Q: What does r2SCAN give for aluminium nitride (space group #186) (wurtzite-type, stretched along [2-1-13] with transverse and shear stresses relaxed to zero)?
A: The distance between the Al-N neighbours that the load stretches most (at 0% tensile strain) is 1.899 Å, the distance between the Al-N neighbours that the load stretches most (at 1% tensile strain) is 1.905 Å, the distance between the Al-N neighbours that the load stretches most (at 2.5% tensile strain) is 1.914 Å, the distance between the Al-N neighbours that the load stretches most (at 5% tensile strain) is 1.931 Å, the distance between the Al-N neighbours that the load stretches most (at 7.5% tensile strain) is 1.950 Å and the distance between the Al-N neighbours that the load stretches most (at 10% tensile strain) is 1.972 Å.